First-principles data

interstitial H near the interfaces of the Si(001)/SiO₂/Hf₀.₅Zr₀.₅O₂ stack (0.7 Å into the amorphous SiO2 from interface 2, the first interface of SiO2 with Hf0.5Zr0.5O2, bonded to 1 O at charge +1, bonded to 1 Hf + 1 Zr at charge -1, Fermi level at the VBM of Si, against H2 molecules) was studied in HSE06 (remark: one site in one model; not checked against measurements), where its defect formation energy in charge state +1 equals -0.29 eV.
O interstitial near the amorphous HfO₂/amorphous Al₂O₃ interface (1.8 Å into the amorphous HfO2 from interface 1, bonded to 2 Al + 1 O at charge +2, bonded to 4 Al at charge -2, Fermi level at the VBM of amorphous HfO2, against O2 molecules) was studied in HISS (remark: one site in one model; the defect moves or rebonds away from this site; its depth differs with its charge; not checked against measurements), where its defect formation energy in charge state +2 equals -1.40 eV.
interstitial O near the interface of amorphous Al2O3 on amorphous SiO2 (0.9 Å into the amorphous Al2O3 from interface 2, bonded to 4 Al at charge +2, bonded to 4 Al at charge -2, Fermi level at the VBM of amorphous Al2O3, against O2 molecules) was studied in r2SCAN (remark: one site in one model; the defect moves or rebonds away from this site; a charge may be bound only by the small cell; not checked against measurements), where its defect formation energy in charge state -1 equals 1.40 eV.
an O vacancy near the a-Al₂O₃/SnO(001) interface (7.6 Å into the SnO from interface 2, at a site bonded to 4 Sn, Fermi level at the VBM of SnO, against O2 molecules) was studied in HISS (remark: one site in one model; not converged with the cell's size; not checked against measurements), where its defect formation energy in charge state +2 equals 4.57 eV.
BH₂ on B-precovered Ru(101̄5) (11.8 B/nm²) (1.35 nm² cell) was studied in optB88-vdW//rev-vdW-DF2 (remark: the same calculation in rev-vdW-DF2 missed its lab check on clean surfaces), where its formation energy with BH₃(g) and H₂(g) as reference states equals -2.13 eV and its coverage-induced change in adsorption energy from the clean surface (positive if weaker) equals 0.32 eV.
Within RPBE//rev-vdW-DF2, atomic O adsorbed on Al/Cu-terminated θ-CuAl2(101) (remark: the same calculation in rev-vdW-DF2 missed its lab check) is found to have a formation energy with H₂O(g) and H₂(g) as reference states of -1.04 eV.
Within rev-vdW-DF2, Rh(100) with adsorbed CCCHCHCC (remark: this method missed its lab check) is found to have a formation energy with CH₄(g) and H₂(g) as reference states of 5.96 eV.
Ru(CH3C(O)CHC(CH2)O)(acac) adsorbed on Al/Ru-terminated RuAl(110) (acac: acetylacetonate) was studied in RPBE//rev-vdW-DF2 (remark: the same calculation in rev-vdW-DF2 missed its lab check), where its E_f (vs. Ru(s), CH₄(g), H₂O(g), H₂(g)) equals 14.10 eV.